Calculated properties

triclinic B4 K2 O7 in P$\bar{1}$
functional: r2SCAN+rVV10
formation enthalpy: -2.58 eV atom⁻¹
expt.: B4 K2 O7 (phase not stated): formation enthalpy -796.9 kcal/mol (polycrystal, 298 K, solution calorimetry)

cubic Ir1 Li2 Na1 in Fm$\bar{3}$m
functional: DFT-LDA
formation enthalpy: 0.26 eV atom⁻¹

tetragonal K2 Se4 Si1 Zn1 in I$\bar{4}$2m
functional: r2SCAN meta-GGA
formation enthalpy: -1.05 eV atom⁻¹

MgNiF6 in R-3
functional: r2SCAN+U
formation enthalpy: -2.41 eV atom⁻¹

trigonal Bi1 Cl2 N1 Ti2 in P$\bar{3}$m1
functional: optB86b-vdW
formation enthalpy: -1.47 eV atom⁻¹

Na2BaZn in P4mm
functional: GGA-PBEsol
formation enthalpy: 0.01 eV atom⁻¹

tetragonal Cl4 Hg2 Sn1 in I4/m
functional: r2SCAN+rVV10
formation enthalpy: -0.75 eV atom⁻¹

hexagonal ordered Na$_{0.5}$Li$_{0.5}$ZnP in P6$_{3}$mc
functional: r2SCAN+rVV10
formation enthalpy: -0.53 eV atom⁻¹